DFT results

Q: What does DFT (r2SCAN) give for CoNiFe6 [Cmmm] (applied [010]–[100] shear of +6.75%)?
A: The mean nearest-neighbour (NN) spacing is 2.386 Å, the d_min(Fe–first shell) is 2.386 Å and the longest Fe bond length in the first coordination shell is 2.544 Å.

Q: What does DFT (LDA) give for TaPCl [Cm] ((001) plane strained biaxially by -2%)?
A: The near-Fermi-level density of states (DOS, window half-width ≈ 0.2 eV) is 0.373 states/eV per atom.

Q: What does DFT (r2SCAN) give for IrSiP [Pmn2_1]?
A: The cell parameter a is 2.867 Å, the b-axis lattice constant is 5.289 Å, the cell length c is 6.017 Å, the density ρ is 9.146 g/cm³, the mean nearest-neighbour (NN) spacing is 2.322 Å and the d_min(Si–first shell) is 2.297 Å.

Q: What does rSCAN give for NbRh3 [P6_3/mmc]?
A: The near-Fermi-level density of states (DOS, window half-width ≈ 0.2 eV) is 0.629 states/eV per atom.

Q: What does HLE17 give for C4H5BrClN3 [P-1] (at 1.5 GPa) (remark: doubtful)?
A: The average electron effective mass is 5.95 m_0.

Q: What does DFT-PBEsol give for Sc8Si4TeSe3 [R-3m]?
A: The atomic volume is 20.4 Å^3/atom.

Task: estimate the hybrid DFT (HSE06) result for TiV2Cr [Immm].
Answer: calculated energy gap 0.00 eV

Task: estimate the DFT (LDA) result for GaSnBi2 [Fm-3m].
Answer: near-Fermi-level density of states (DOS, window half-width ≈ 0.2 eV) 0.611 states/eV per atom

Q: What does r²SCAN-L give for Pb4Cd2Te5Se [C2/m]?
A: The calculated energy gap is 0.27 eV.

Q: What does DFT-PBEsol give for GdCo2Ge2 [I4/mmm]?
A: The cell parameter a is 3.909 Å, the cell length c is 10.08 Å, the density ρ is 9.060 g/cm³ and the mean nearest-neighbour (NN) spacing is 2.457 Å.
Measurements on GdCo2Ge2 (I4/mmm) find a = 3.996, c = 10.096 Å (CeAl2Ga2 type).

Q: What does DFT-PBEsol give for Sn3Zn3Se5Te [P3m1]?
A: The density ρ is 5.076 g/cm³, the mean nearest-neighbour (NN) spacing is 2.589 Å, the cell parameter a is 4.067 Å, the cell length c is 24.54 Å and the average nearest-neighbor distance at the 4-coordinate Sn site is 2.916 Å.

Task: estimate the r²SCAN+D3(BJ) result for Fr2AsOF5 [I4mm] (external pressure of 1.5 GPa).
Answer: atomic volume 20.0 Å^3/atom

Task: estimate the GW (G0W0 from r²SCAN) result for Cd2Mn2SSe3 [P1].
Answer: calculated energy gap 2.25 eV

Q: What does DFT (r2SCAN) give for ordered Mg0.25Hg0.75Se [Pc] (ε_[001] = +1%, uniaxial)?
A: The cell parameter a is 7.511 Å, the b-axis lattice constant is 8.617 Å, the cell length c is 7.594 Å, the density ρ is 6.782 g/cm³, the mean nearest-neighbour (NN) spacing is 2.629 Å and the d_min(Hg–first shell) is 2.669 Å.

Task: estimate the r²SCAN+rVV10 result for CaMn2O3 [Cmmm] (in the CaCu2O3 lattice).
Answer: near-Fermi-level density of states (DOS, window half-width ≈ 0.2 eV) 0.291 states/eV per atom, spin polarization P close to the Fermi level -13.87 % and max. atomic spin moment ms 3.204 μB

Task: estimate the HSE06+D3(BJ) result for SiH4 [C2/c].
Answer: calculated lowest direct bandgap 7.733 eV